We ran HSE06+BSE on tetragonal TiAgLaO4 (P4/nmm) (at p = 9 GPa) and found that its refractive index at 589 nm with excitons is 2.292.

When monoclinic ZnCd2Mg2S5 (Cm) is calculated with HSE06+BSE, the refractive index at 589 nm with excitons is 2.509.

When MgSe (halite type, Fm-3m) is measured, the refractive index is 2.48 (at 589 nm). When rhombohedral magnesium selenide (R-3m) is calculated with HSE06+BSE, the refractive index at 589 nm with excitons is 2.274.

We ran HSE06+BSE on orthorhombic ordered Mg0.5Cd0.5O (Pmmn) and found that its refractive index at 589 nm with excitons is 2.202.

When Cd2HfTiO6 (R3) is calculated with HSE06+BSE, the refractive index at 589 nm with excitons is 2.301.

When monoclinic Li2SOH2 (Pm) is calculated with HSE06+BSE, the refractive index at 589 nm with excitons is 1.958.

We ran HSE06+BSE on BaSiN2 (I-42d) and found that its refractive index at 589 nm with excitons is 2.476.

When langasite-type SnGa5La3O14 ((0001) plane strained biaxially by -3%, remaining dimensions unchanged) is calculated with HSE06+BSE, the refractive index at 589 nm with excitons is 1.987.

We ran HSE06+BSE on monoclinic Sc2Pb2O5 (C2/m) and found that its refractive index at 589 nm with excitons is 2.553.

When Xe (solid, Fm-3m) at ambient pressure is measured, the refractive index is 1.49 (at 488 nm, 60 K). We ran HSE06+BSE on hexagonal xenon (P6_3/mmc) (at p = 6 GPa) and found that its refractive index at 589 nm with excitons is 1.956.

We ran HSE06+BSE on trigonal barium magnesium tantalate (P-3m1) (at p = 9 GPa) and found that its refractive index at 589 nm with excitons is 2.199.

When rhombohedral GaInMgSiO6 (R3) is calculated with HSE06+BSE, the refractive index at 589 nm with excitons is 1.992.

When cubic lanthanum gallate (Pm-3m) is calculated with HSE06+BSE, the refractive index at 589 nm with excitons is 2.189.

We ran HSE06+BSE on orthorhombic GaY3O6 (Cmc2_1) and found that its refractive index at 589 nm with excitons is 2.050.

We ran HSE06+BSE on cubic HfTlAg3S4 (P-43m) and found that its refractive index at 589 nm with excitons is 2.578.

In experiments on unstrained AlN (wurtzite, P63mc), the refractive index is 2.25 (at 400 nm). We ran HSE06+BSE on AlN (F-43m) (+3% shear strain between [110] and [001]) and found that its refractive index at 589 nm with excitons is 2.272.